Computed values

r²SCAN+rVV10 run on α-cristobalite SiO2(101) surface with 4.9 Si-H groups per nm², reaction Si-H* + Mo(PhEt)2 → Si-Mo(PhEt)(PhEt·H)* (Mo(PhEt)2 = bis(ethylbenzene)molybdenum), in-plane cell area 1.63 nm² (remark: the path runs on past a lower product) finished: d_H-C (new bond, product state) = 1.18 angstrom, d_Mo-Si (new bond, product state) = 2.64 angstrom
r²SCAN+rVV10 run on hydroxylated monoclinic ZrO2(-111), with 4.5 bridging OH per nm², carrying the product of Mo(C6H6)2 → Mo(C6H6)* + C6H6, reaction Mo(C6H6)* + H2 → MoH(C6H6·H)*, 1.33 nm² cell (remark: a structure isn't fully relaxed; the precursor's own reaction is doubtful) finished: d_H-C (new bond, product state) = 1.09 angstrom, d_Mo-H (new bond, product state) = 1.84 angstrom
r²SCAN+rVV10 run on Cu2O(100) with 5.6 bridging OH per nm² (a model of copper's native oxide), carrying the product of Mo(cht)(CO)3 → Mo(cht)(CO)2* + CO, reaction Mo(cht)(CO)2* + H2 → MoH(CO)2(cht·H)*, in-plane cell area 1.43 nm² (remark: the reference surface relaxed to a lower form) finished: d_H-C (new bond, product state) = 1.17 angstrom, d_Mo-H (new bond, product state) = 1.85 angstrom